monoclinic ZrO₂ (P2₁/c), Fe_Zr defect, with the pure elements as reservoirs by DFT-HSE06 (remark: a hybrid suits this metal reservoir poorly; not checked against measurements) -> ΔHf (EF = E_VBM + Eg/2) 6.67 eV, lowest-formation-energy charge state at midgap -1 e, charge-state +2 formation energy (EF at the VB maximum) 7.29 eV, charge-state 0 formation energy (EF at the VB maximum) 8.54 eV, charge-state -1 formation energy (EF at the VB maximum) 9.30 eV, charge-state -2 formation energy (EF at the VB maximum) 12.76 eV
corundum-type Ga₂O₃, Cr_Ga defect, with the pure elements as reservoirs by rev-vdW-DF2 with HSE06 band edges (remark: not checked against measurements) -> ΔHf (EF = E_VBM + Eg/2) -0.33 eV, lowest-formation-energy charge state at midgap 1 e
zinc-blende GaSb (F-43m), interstitial Ti, with the pure elements as reservoirs by rev-vdW-DF2 with HSE06 band edges (remark: an unsure finite-size correction; a lower state may be missing; not checked against measurements) -> ΔHf (EF = E_VBM + Eg/2) 1.45 eV, lowest-formation-energy charge state at midgap 1 e
GaInZnO₄ (R3m), Sb_Zn defect, with the pure elements as reservoirs by r2SCAN with HSE06 band edges (remark: an unsure finite-size correction; not checked against measurements) -> ΔHf (EF = E_VBM + Eg/2) -0.18 eV, lowest-formation-energy charge state at midgap 3 e
trigonal Te (P3₁21), O_Te defect, with the pure elements as reservoirs by rev-vdW-DF2 with HSE06 band edges (remark: an unsure finite-size correction; not checked against measurements) -> ΔHf (EF = E_VBM + Eg/2) -0.24 eV, lowest-formation-energy charge state at midgap 0.00 e
Zn2SnO4 (P4122), Hf on Sn's site, with the pure elements as reservoirs by rev-vdW-DF2 with HSE06 band edges (remark: not checked against measurements) -> ΔHf (EF = E_VBM + Eg/2) -4.92 eV, lowest-formation-energy charge state at midgap 0.00 e
C (Fd-3m), Gd on C's site, with the pure elements as reservoirs by r2SCAN with HSE06 band edges (remark: not converged with the cell's size; the guest's 4f shell is frozen; not checked against measurements) -> ΔHf (EF = E_VBM + Eg/2) 17.39 eV, lowest-formation-energy charge state at midgap -1 e
diamond cubic Si (Fd-3m), Pb on Si's site, with the pure elements as reservoirs by DFT-HSE06 (remark: not checked against measurements) -> ΔHf (EF = E_VBM + Eg/2) 1.40 eV, lowest-formation-energy charge state at midgap 0.00 e, charge-state 0 formation energy (EF at the VB maximum) 1.40 eV
GeSi3 (P-4m2), Hf on Si's site, an ordered alloy, on the 2g site with 2 Si + 2 Ge neighbours at a mean 2.38 Å, with the pure elements as reservoirs by DFT-HSE06 (remark: a hybrid suits this metal reservoir poorly; not checked against measurements) -> ΔHf (EF = E_VBM + Eg/2) 2.30 eV, lowest-formation-energy charge state at midgap 0.00 e, charge-state 0 formation energy (EF at the VB maximum) 2.30 eV
macedonite (TiPbO₃), Sb_Pb defect, with the pure elements as reservoirs by DFT-HSE06 (remark: not checked against measurements) -> ΔHf (EF = E_VBM + Eg/2) 0.05 eV, lowest-formation-energy charge state at midgap 1 e, charge-state +1 formation energy (EF at the VB maximum) -1.52 eV
zinc-blende GeSi (F-43m), interstitial H, with the pure elements as reservoirs by r2SCAN with HSE06 band edges (remark: not checked against measurements) -> ΔHf (EF = E_VBM + Eg/2) 1.47 eV, lowest-formation-energy charge state at midgap -1 e
alpha-Si₃N₄, Ir_Si defect, on the 6c site with 4 N neighbours at a mean 1.74 Å, with the pure elements as reservoirs by r2SCAN with HSE06 band edges (remark: not checked against measurements) -> ΔHf (EF = E_VBM + Eg/2) 7.37 eV, lowest-formation-energy charge state at midgap 0.00 e
2H-MoSe₂, Taᵢ defect, with the pure elements as reservoirs by rev-vdW-DF2 with HSE06 band edges (remark: a lower state may be missing; not checked against measurements) -> ΔHf (EF = E_VBM + Eg/2) 4.44 eV, lowest-formation-energy charge state at midgap 2 e
AlIn₃As₄ (P-43m), Y_Al defect, an ordered alloy, with the pure elements as reservoirs by DFT-HSE06 (remark: a hybrid suits this metal reservoir poorly; not checked against measurements) -> ΔHf (EF = E_VBM + Eg/2) -0.69 eV, lowest-formation-energy charge state at midgap 0.00 e, charge-state 0 formation energy (EF at the VB maximum) -0.69 eV
rhombohedral Sb₂Te₃ (R-3m), Y_Sb defect, with the pure elements as reservoirs by r2SCAN+rVV10 with HSE06 band edges (remark: an unsure finite-size correction; not checked against measurements) -> ΔHf (EF = E_VBM + Eg/2) -3.62 eV, lowest-formation-energy charge state at midgap 0.00 e
rutile (TiO₂), Liᵢ defect, with the pure elements as reservoirs by DFT-HSE06 (remark: a lower state may be missing; not checked against measurements) -> ΔHf (EF = E_VBM + Eg/2) -2.71 eV, lowest-formation-energy charge state at midgap 1 e, charge-state +1 formation energy (EF at the VB maximum) -4.42 eV, charge-state 0 formation energy (EF at the VB maximum) -1.20 eV